Crystal, Symmetry, Method, Remark, Heat of formation [eV per atom]
SrPd2ZnAl, I-4m2, PET-OMat-S (machine-learned potential), -, -0.63
ZrTaC2, P-3m1, r2SCAN, -, -0.91
Cd2Zn3Ga3, R32, PET-OMAD-S (machine-learned potential), -, 0.08
W2CoPtNi2, P4mm, r2SCAN, -, 0.05
Ca2RhO4, I4/mmm, r2SCAN, -, -2.21
ordered Mg0.5Zn0.5Se, Aem2, MS2, doubtful: it includes the strain energy of another functional's geometry, -1.00
Cu2SiSeS2, Cc, PBEsol, -, -0.41
Al4BNP4, R3m, MACE-MPA-0 (machine-learned potential), -, -0.46
ordered Hf0.75Zr0.25O2, Pmmm, LAK, doubtful: it includes the strain energy of another functional's geometry, -3.82
Ir2NiCuAl4, Amm2, PET-OMat-S (machine-learned potential), -, -0.69
Mn2Fe3Ni2, I4mm, PET-OMat-S (machine-learned potential), -, 0.00
CoAu3In4, P-3m1, LDA, -, -0.16
ordered CdPb2Se1.5S1.5, P1, r2SCAN, -, -0.66
NbMoNi2Co4, Cmmm, PBEsol, -, -0.15
Hf4AgIn3, I4/mmm, BEEF-vdW, -, -0.06
BiTaO4, Cmc2_1, MACE-MPA-0+D3(BJ) (machine-learned potential), -, -2.45